DFT results

MACE-MPA-0 (machine-learned potential) run on K2SrTa2O7 in I4/mmm finished: ΔH_f = -2.9 eV atom⁻¹
MS-B86bl run on CoSCl in C2/m (remark: doubtful: it includes the strain energy of another functional's geometry) finished: ΔH_f = -0.5 eV atom⁻¹